Computed values

Calculations on Al2ScZn in F-43m with MS2 yield a ΔE$_f$ of -0.15 eV atom⁻¹.